crystal	case	theory	remark	result
an O vacancy near the interface of SiO2 on the polar faces of 4H-SiC	0.9 Å into the amorphous SiO2 from interface 1, the Si face, (0001), of 4H-SiC against SiO2, total charge 0, reaction: Si-Si + H2O → Si-OH + H-Si	HISS	one path at one site in one model; the bonds that change differ from those named; an end point may not be fully relaxed; more than one step, with one saddle converged; not checked against measurements	relative energy of the transition state (zero: separated neutral site and H2O gas molecule) 1.86 eV
regular Al-O bond near the interface of Al2O3 on Al0.25Ga0.75N(0001)	1.6 Å into the amorphous Al2O3 from interface 1, the Ga face, (0001), of Al0.25Ga0.75N against Al2O3, total charge 0, reaction: among the atoms of Al-O + H2O, a step that breaks Ga-O, O-Al, O-Al, Al-O and O-H and forms Ga-O, Al-O, O-H, O-Al, Al-O, Al-O and Al-O	r2SCAN	one path at one site in one model; a more direct path may be much lower; more than one step, with one saddle converged; not checked against measurements	relative energy of the transition state (zero: separated neutral site and H2O gas molecule) 1.99 eV
a regular Hf-O bond near the interface of amorphous HfO2 on amorphous SiO2	2.1 Å into the amorphous HfO2 from interface 1, total charge 0, reaction: among the atoms of Hf-O + H2O, a step that breaks Hf-O, Hf-O, Hf-O and O-H and forms Hf-O, Hf-O, Hf-O, Hf-O, Hf-O and O-H	RPBE	one path at one site in one model; a more direct path may be much lower; not checked against measurements	relative energy of the transition state (zero: separated neutral site and H2O gas molecule) 2.54 eV
ordinary bond between two As atoms in the near-interface region of Al2O3 on (001)-oriented, As-terminated In0.5Ga0.5As	1.2 Å into the In0.5Ga0.5As from interface 1, the upper As-terminated (001) face of In0.5Ga0.5As against Al2O3, total charge 0, reaction: among the atoms of As-As + H2O, a step that breaks As-Al and O-H and forms As-H	RPBE	one path at one site in one model; a more direct path may be much lower; not checked against measurements	relative energy of the transition state (zero: separated neutral site and H2O gas molecule) 1.02 eV
a regular Si-O bond near the interface of orthorhombic Hf0.5Zr0.5O2(100) on amorphous SiO2	0.6 Å into the amorphous SiO2 from interface 1, total charge 0, reaction: among the atoms of Si-O + H2O, a step that breaks Hf-O, Hf-O and O-H and forms Hf-O and O-H	r2SCAN+rVV10	one path at one site in one model; a more direct path may be much lower; not checked against measurements	relative energy of the transition state (zero: separated neutral site and H2O gas molecule) 0.57 eV
defect-free Si-O bonding site near the interface of an a-SiO2 film on a-InGaZnO4 (model 2)	0.8 Å into the amorphous SiO2 from interface 2, total charge 0, reaction: Si-O + H2O → Si-OH + H-O	HISS	one path at one site in one model; an end point may not be fully relaxed; more than one step, with one saddle converged; not checked against measurements	relative energy of the transition state (zero: separated neutral site and H2O gas molecule) 1.24 eV
regular Si-O bond near the interface of SiO2 on Si(001)	0.7 Å into the amorphous SiO2 from interface 1, total charge 0, reaction: among the atoms of Si-O + H2O, a step that breaks O-H and forms Si-O and O-H	r2SCAN	one path at one site in one model; a more direct path may be much lower; not checked against measurements	relative energy of the transition state (zero: separated neutral site and H2O gas molecule) 1.30 eV
regular Al-Sn bond near the interface of amorphous Al2O3 on SnO(001)	0.7 Å into the SnO from interface 1, total charge 0, reaction: Al-Sn + H2O → Al-OH + H-Sn	r2SCAN+rVV10	one path at one site in one model; an end point may not be fully relaxed; not checked against measurements	relative energy of the transition state (zero: separated neutral site and H2O gas molecule) 1.44 eV; energy of the reaction-path end point relative to the neutral site and H2O at infinite separation -0.07 eV
ordinary Si-Si bond close to the interface of SiO2 with Si0.75Ge0.25(001) coherently strained to Si	1.6 Å into the Si0.75Ge0.25 from interface 1, total charge 0, reaction: among the atoms of Si-Si + H2O, a step that breaks Si-Si and O-H and forms Si-O, Si-H and Si-O	r2SCAN	one path at one site in one model; a more direct path may be much lower; not checked against measurements	relative energy of the transition state (zero: separated neutral site and H2O gas molecule) 2.03 eV
regular Si-O bond near the interface of HfO2/SiO2 on Si(001)	1.7 Å into the amorphous SiO2 from interface 1, the upper (001) face of Si against SiO2, total charge 0, reaction: among the atoms of Si-O + H2O, a step that breaks Hf-O and O-H and forms O-H and Si-O	r2SCAN	one path at one site in one model; a more direct path may be much lower; not checked against measurements	relative energy of the transition state (zero: separated neutral site and H2O gas molecule) 1.37 eV
normal Si-Si bond near the interface between Si(001) and Si4O5N2	0.1 Å into the amorphous Si4O5N2 from interface 2, total charge 0, reaction: among the atoms of Si-Si + H2O, a step that breaks Si-Si and O-H and forms Si-H, Si-O and Si-H	HISS	one path at one site in one model; a more direct path may be much lower; not checked against measurements	relative energy of the transition state (zero: separated neutral site and H2O gas molecule) 2.68 eV
ordinary Hf–O bond in the vicinity of the interface of amorphous HfO2 on amorphous InGa3Zn2O8	3.0 Å into the amorphous HfO2 from interface 1, total charge 0, reaction: Hf-O + H2O → Hf-OH + H-O	HSE06	one path at one site in one model; a route with other bond changes is lower; an end point may not be fully relaxed; may include a change elsewhere in the stack; not checked against measurements	relative energy of the transition state (zero: separated neutral site and H2O gas molecule) 1.33 eV
ordinary bond between two As atoms in the near-interface region of Al2O3 on (001)-oriented, As-terminated GaAs	1.0 Å into the GaAs from interface 1, the upper As-terminated (001) face of GaAs against Al2O3, total charge 0, reaction: As-As + H2O → As-OH + H-As	RPBE	one path at one site in one model; an end point may not be fully relaxed; more than one step, with one saddle converged; not checked against measurements	relative energy of the transition state (zero: separated neutral site and H2O gas molecule) 2.01 eV